| Compound | Space group | System | Method | Remark | Result |
|---|---|---|---|---|---|
| Ta4N3 | I4/mmm | interstitial Si, vacancy-ordered rock-salt structure | PBEsol on r²SCAN geometries | not checked against measurements | solution energy (against bulk Si) 3.66 eV |
| NbSi2 | P6222 | Mn replacing Nb, chemical potentials bounded by the elemental phases or spontaneous vacancy formation, competing compounds not considered | optB86b-vdW on r²SCAN geometries | not checked against measurements | solution energy (Nb-rich, Mn from bulk Mn) 1.50 eV; solution energy (Si-rich, Mn from bulk Mn) -0.10 eV |
| MoN | Pnma | Cl trapped at a vacancy of N, Cl next to 6 Mo and 7 N, including the vacancy's formation, Cl taken from HCl with release of H2, removed N referred to the pure element | r²SCAN+rVV10 on rescaled r²SCAN geometries | not checked against measurements; the defect's cell may have distorted, which slightly raises its energy | solution energy (without zero-point energy) 4.64 eV; solution energy (with zero-point energy from r2SCAN) 4.66 eV |
| CoSi2 | Fm-3m | Be replacing Si | r²SCAN | not checked against measurements | solution energy (against bulk Be and bulk Si) 1.16 eV |
| TiSi | Pnma | vanadium replacing Si | RPBE on r²SCAN geometries | not checked against measurements | solution energy (against bulk V and bulk Si) 2.41 eV |
| MoP | P-6m2 | Cd replacing Mo | r²SCAN | not checked against measurements | solution energy (against bulk Cd and bulk Mo) 3.70 eV |
| Ta | P42/mnm | interstitial Fe | r²SCAN | not checked against measurements | solution energy (against bulk Fe) 1.86 eV |
| RuTi | Pm-3m | Y replacing Ti, chemical potentials bounded by the elemental phases or spontaneous vacancy formation, competing compounds not considered | PBEsol on r²SCAN geometries | not checked against measurements | solution energy (Ru-rich, Y from bulk Y) 0.33 eV; solution energy (Ti-rich, Y from bulk Y) 1.84 eV |
| TiSi2 | Cmcm | Re replacing Si, lowest of the nonequivalent sites, elemental-reference or zero-vacancy-energy bounds for the rich limits, equilibrium with other compounds disregarded | optB86b-vdW on r²SCAN geometries | not checked against measurements | solution energy (Ti-rich, Re from bulk Re) 0.49 eV; solution energy (Si-rich, Re from bulk Re) 1.34 eV |
| RuSi | Pm-3m | interstitial Mn | RPBE on r²SCAN geometries | not checked against measurements; it pushes an atom of Si off its site | solution energy (against bulk Mn) 5.65 eV |
| Ti2CN | I41/amd | interstitial Mn, an ordered alloy | r²SCAN | not checked against measurements | solution energy (against bulk Mn) 6.83 eV |
| TiAlN2 | I41/amd | Mg on Ti's site, an ordered alloy | PBEsol on r²SCAN geometries | not checked against measurements | solution energy (against bulk Mg and bulk Ti) 1.24 eV |
| amorphous Al3O3N with one added Rh atom | - | q = 0, average of the lowest-energy sites of the cells | HSE06 on r²SCAN geometries | not checked against measurements; a learned potential made the glass | solution energy (against a free Rh atom) -1.80 eV |
| W2C | P-31m | interstitial Fe | r²SCAN | not checked against measurements | solution energy (against bulk Fe) 3.58 eV |
| TaN | P-6m2 | Br bound to the Ta vacancy, Br coordinated by 6 N and 7 Ta, vacancy formation energy included, Br referenced to Br2 gas and removed Ta to elemental Ta | r²SCAN+rVV10 on rescaled r²SCAN geometries | not checked against measurements | solution energy (without zero-point energy) 8.03 eV; solution energy (with zero-point energy from r2SCAN) 8.05 eV |
| amorphous HfAl2O5 with one added Al atom | - | q = +3, midgap Fermi level, mean over the most stable site in each supercell | HSE06 on r²SCAN geometries | not checked against measurements; a learned potential made the glass; the glass settled further in some cells | solution energy (against a free Al atom) -7.27 eV |